DFT results

| Crystal | System | Method | Remark | Result |
|---|---|---|---|---|
| low-cristobalite SiO2(101) carrying 4.9 single (Q³) SiOH groups per 100 Å² | reaction O-H* + Si2Cl6 → O-SiCl3* + SiHCl3 (first ligand exchange; SiCl3 = trichlorosilyl), 1.63 nm² supercell | transition-state theory on HSE06-D3(BJ)//r²SCAN+rVV10 with a ωB97M-V cluster correction | r2SCAN+rVV10 missed its lab check on barriers; a higher saddle may lie on the way | log10 of the rate of crossing the barrier in s⁻¹ (from the gas at 1 Torr, per free site, 100 °C) -11.4; log10 of the rate of crossing the barrier in s⁻¹ (from the gas at 1 Torr, per free site, 200 °C) -9.1; log10 of the rate of crossing the barrier in s⁻¹ (from the gas at 1 Torr, per free site, 300 °C) -7.6; log10 of the rate of crossing the barrier in s⁻¹ (from the gas at 1 Torr, per free site, 400 °C) -6.5; log10 of the rate constant of crossing the barrier in s⁻¹ (from the adsorbed state, 100 °C) -7.1; log10 of the rate constant of crossing the barrier in s⁻¹ (from the adsorbed state, 200 °C) -3.0 |
| clean Si(001)-2×1, calculated in a cell of four dimers | reaction SiHCl3(g) → SiHCl2* + Cl* (dissociative adsorption; the two halves go to the two atoms of one dimer) at whichever two nearby dimer atoms give the lowest path (bare Si and bare Si), 1.18 nm² cell | transition-state theory on rev-vdW-DF2//r²SCAN+rVV10 | r2SCAN+rVV10 missed its lab check on barriers | log10 of the rate of crossing the barrier in s⁻¹ (from the gas at 1 Torr, per free site, 400 °C) 2.2; log10 of the rate of crossing the barrier in s⁻¹ (from the gas at 1 Torr, per free site, 600 °C) 2.0; log10 of the rate of crossing the barrier in s⁻¹ (from the gas at 1 Torr, per free site, 800 °C) 1.9; log10 of the rate of crossing the barrier in s⁻¹ (from the gas at 1 Torr, per free site, 1000 °C) 1.9; log10 of the rate constant of crossing the barrier in s⁻¹ (from the adsorbed state, 400 °C) 10.6; log10 of the rate constant of crossing the barrier in s⁻¹ (from the adsorbed state, 600 °C) 10.9 |
| otherwise hydrogen-terminated Si(001) 2x1 surface | reaction GeCl4(g) → GeCl3* + Cl* (dissociative adsorption; GeCl3 goes to the Ge atom and Cl to the Si atom) at the two atoms of one dimer (bare Si and bare Ge), 2.36 nm² surface cell | transition-state theory on HSE06-D3(BJ)//r²SCAN+rVV10 | r2SCAN+rVV10 missed its lab check on barriers | log10 of the rate of crossing the barrier in s⁻¹ (from the gas at 1 Torr, per free site, 400 °C) 4.5; log10 of the rate of crossing the barrier in s⁻¹ (from the gas at 1 Torr, per free site, 600 °C) 3.9; log10 of the rate of crossing the barrier in s⁻¹ (from the gas at 1 Torr, per free site, 800 °C) 3.6; log10 of the rate of crossing the barrier in s⁻¹ (from the gas at 1 Torr, per free site, 1000 °C) 3.4; log10 of the rate constant of crossing the barrier in s⁻¹ (from the adsorbed state, 400 °C) 11.4; log10 of the rate constant of crossing the barrier in s⁻¹ (from the adsorbed state, 600 °C) 11.6 |
| (2×1)-reconstructed Ge(100) surface with each dimer atom capped by a single H | etch step (*Ge)2(*GeH)GeH + HCl(g) → (*Ge)2GeHCl + *GeH2 (HCl breaking the Ge-Ge dimer bond), 1.28 nm² surface cell | transition-state theory on HSE06-D3(BJ)//r²SCAN+rVV10 | r2SCAN+rVV10 missed its lab check on barriers; a lower path may exist | log10 of the rate of crossing the barrier in s⁻¹ (from the gas at 1 Torr, per free site, 25 °C) -18.1; log10 of the rate of crossing the barrier in s⁻¹ (from the gas at 1 Torr, per free site, 250 °C) -8.9; log10 of the rate of crossing the barrier in s⁻¹ (from the gas at 1 Torr, per free site, 600 °C) -3.9; log10 of the rate constant of crossing the barrier in s⁻¹ (from the adsorbed state, 25 °C) -12.3; log10 of the rate constant of crossing the barrier in s⁻¹ (from the adsorbed state, 250 °C) -2.0 |